Within PET-OMAD, anharmonic (SCPH), static frequency at 300 K, on a structure that the potential relaxed and DFT didn't, K2PdTe2 (space group Immm) (temperature: 300) is found to have a static frequency of the lowest Γ-point optical phonon at 300 K from SCPH with a machine-learned potential of 48 cm⁻¹.